DFT results

compound  system  functional  remark  log10 of the desorption rate constant in s⁻¹ (200 °C)  log10 of the desorption rate constant in s⁻¹ (300 °C)  log10 of the desorption rate constant in s⁻¹ (400 °C)
Cu(dmap)2 adsorbed on Al/Cu-terminated θ-CuAl2(101)  dmap: 1-dimethylamino-2-propoxide  detailed balance with unit sticking on optB88-vdW//rev-vdW-DF2  the same calculation in rev-vdW-DF2 missed its lab check on binding energies; a bond is so stretched that an adsorbate may be little more than its pieces; some starts fell apart, so it may be short-lived  -27.5  -19.6  -14.1
adsorbed cyclo[C(CHCH3)CHCHCHCH] on the Al-terminated Ni2Al3(10-11) surface  -  detailed balance with unit sticking on r²SCAN+rVV10//rev-vdW-DF2  the same calculation in rev-vdW-DF2 missed its lab check on binding energies  -13.9  -8.3  -4.4
adsorbed AlH(CH3)2 on Al-terminated NiAl(100)  -  detailed balance with unit sticking on RPBE//rev-vdW-DF2  the same calculation in rev-vdW-DF2 missed its lab check on binding energies; some starts fell apart, so it may be short-lived  2.8  5.3  7.1
CH2CCHCHCHCCH adsorbed on Rh(100)  -  detailed balance with unit sticking on r²SCAN+rVV10//rev-vdW-DF2  the same calculation in rev-vdW-DF2 missed its lab check on binding energies  -56.7  -43.0  -33.4
Al(CH3)F2 adsorbed on Al/Ru-terminated RuAl(110)  -  detailed balance with unit sticking on optB88-vdW//rev-vdW-DF2  the same calculation in rev-vdW-DF2 missed its lab check on binding energies  0.4  3.4  5.4
adsorbed AlClF2 on the Al-terminated ZrAl3(110) slab in the D0₂₃ structure  -  detailed balance with unit sticking on RPBE//rev-vdW-DF2  the same calculation in rev-vdW-DF2 missed its lab check on binding energies  0.0  3.0  5.0
SiCl2I2* on Si-terminated HfSi(210) (cell axes b < c < a)  -  detailed balance with unit sticking on r²SCAN+rVV10//rev-vdW-DF2  the same calculation in rev-vdW-DF2 missed its lab check on binding energies; a pose with a barely broken bond is lower; some starts fell apart, so it may be short-lived  -5.8  -1.9  0.8